Mo4SSe7 (P3m1), -0.5% biaxial strain in the (0001) plane | DFT-LDA | orientationally averaged effective hole mass (harmonic average) 1.064 mₑ
ordered Si0.5Ge2.5N4 (Pm, #6), biaxial ε∥ = -0.75%, (010) plane | DFT-LDA | orientationally averaged effective hole mass (harmonic average) 1.249 mₑ
ZrSnGeSi3N8 (R3m), -1.2% uniaxial strain along [0001] | GGA-PBEsol | orientationally averaged effective hole mass (harmonic average) 0.705 mₑ | energy difference ΔE with respect to the unstrained lattice 1.722 meV per atom | σ (uniaxial, tension positive) -4.361 GPa
ordered W0.25Mo0.75S2 (P-6m2, #187), biaxial ε∥ = -2%, (0001) plane | PBE+D3(BJ) | orientationally averaged effective hole mass (harmonic average) 0.828 mₑ | energy difference ΔE with respect to the unstrained lattice 13.46 meV per atom | ⟨σ∥⟩ (tension positive) -6.221 GPa